GGA-PBE run on Ta₃Mn₃Sn₂ in P-6m2 finished: calculated electronic band gap = 0.00 eV
DFT-LDA run on Sc₂Al₃B₃N₈ in Pm, at 4 GPa finished: calculated electronic band gap = 1.93 eV